formula & symmetry & system & theory & remark & result \\
\hline
NaCuClI & No. 156 & neutral chlorine-on-iodine antisite defect (Cl$_\text{I}$), 36-atom supercell, elemental reference states & PBEsol & - & formation energy E$_f$ -0.17 eV \\
Cu$_2$HgGeSe$_2$Te$_2$ & No. 42 & - & HSE06 & doubtful: it includes the strain energy of another functional's geometry & ΔE$_f$ -0.28 eV per atom \\
MgAuAg$_3$ & No. 63 & - & MACE-MPA-0 (machine-learned potential) & - & ΔE$_f$ -0.22 eV per atom \\
Hf$_2$ZrAl & No. 123 & lead-for-aluminum substitution (Pb$_\text{Al}$), substituted fraction x = 1/8 & r2SCAN+SOC & - & substitutional energy 0.63 eV \\
Na$_2$Ti$_6$O$_{13}$ & No. 12 & lead-for-sodium substitution (Pb$_\text{Na}$), substituted fraction x = 1/4 & LDA & doubtful: it includes the strain energy of another functional's geometry & substitutional energy 2.52 eV \\
La2Pd6Sn & P-3 & - & PBEsol & doubtful: the average over energy may be far from the value at the Fermi level itself, and can even change the other way & density of states within about 0.4 eV of the Fermi energy 0.509 states/eV per atom \\
SrIrCuZn & No. 160 & (11$\bar{2}$0) slab, 10.7 Å thin film & PBEsol & - & workfunction 3.62 eV \\
Ag$_7$Cu & No. 123 & (110) slab, 10.1 Å thin film & vdW-DF3-opt2 & - & density of states within about 0.2 eV of the Fermi energy 0.274 states/eV per atom \\
MgGa$_2$ & No. 194 & (0001) slab, 3.4 Å thin film & mBEEF & - & density of states within about 0.2 eV of the Fermi energy 1.296 states/eV per atom \\
Hf$_2$CSn & No. 166 & neutral carbon vacancy (V$_\text{C}$), 28-atom host supercell & HSEsol & doubtful: the average over energy may be far from the value at the Fermi level itself, and can even change the other way & density of states within about 0.4 eV of the Fermi energy 0.351 states/eV per atom \\
MgBiO$_3$ & No. 146 & scandium-for-magnesium substitution (Sc$_\text{Mg}$) (site 2 of 2), substituted fraction x = 1/8 & HSE06 & - & theoretical HOMO-LUMO gap 0.000 eV \\
Ti$_6$TaSiC$_4$ & No. 187 & niobium-for-tantalum substitution (Nb$_\text{Ta}$), substituted fraction x = 1/4 & r²SCAN & - & density of states within about 0.4 eV of the Fermi energy 0.440 states/eV per atom \\